[rev-vdW-DF2] Ni(iPr-dad) adsorbed on Al-terminated NiAl(100), iPr-dad: 1,4-diisopropyl-1,4-diazabutadiene: Ni-N bond length within the adsorbate = 1.96 Å